With ωB97X-D3(BJ), we obtain for the gas-phase protolysis WO2ClF + HF → WO2F2 + HCl a distance between the W and Cl atoms of the reacting bond in the first reactant of 2.25 Å, a BO_Mayer(W–Cl) of the reacting bond in reactant 1 of 1.09, a Hirshfeld partial charge on the W atom of the first reactant of 0.89 e, a H–F bond length (reacting bond, second reactant) of 0.93 Å and a second-reactant Mayer bond order for the H–F bond that undergoes reaction of 0.97.